At the PBEsol level, a single Ti adatom on the Si-terminated (111) surface of C54-TiSi₂ (top atoms shifted to the lowest form found in the cut's own cell, with a the shortest axis and c the longest) (remark: not checked against measurements) shows an effective formation energy, measured from the perfectly stoichiometric bulk crystal at 300 °C of 0.78 eV.
At the r2SCAN level, a Hf self-interstitial in dihafnium silicide (Hf₂Si) (I4/mcm, No. 140) (remark: not checked against measurements) shows an effective formation energy at 300 °C and exact stoichiometry of 7.60 eV.
According to RPBE, the Pt adatom on Al-terminated fluorite PtAl2(111) (ideal cut, lowest-energy termination) (remark: not checked against measurements; a lower form of the defect may exist) has an effective formation energy, measured from the perfectly stoichiometric bulk crystal at 300 °C of 1.08 eV.
At the RPBE level, the Si adatom on the terminating Pt layer of the I4/mmm Pt₂Si(101) slab (ideal surface with the energetically preferred termination) (remark: not checked against measurements; this ideal face wouldn't be stable in equilibrium) shows an effective formation energy, measured from the perfectly stoichiometric bulk crystal at 300 °C of 0.95 eV.